Computed values

Within DFT-HSE06, the Ag_Zn–Va_Zn center in wurtzite ZnO (charge 0, spin 1/2, about Cs symmetry, nucleus: Zn with 4 O at 1.94 to 2.01 Å, 2.01 Å from the atom with the most spin, mean of 2 alike) (remark: the isotropic part lacks core polarization) is found to have an isotropic ⁶⁷Zn hyperfine coupling a of -16.6 MHz and an axial ⁶⁷Zn hyperfine coupling b (A∥ = a + 2b) of -1.44 MHz.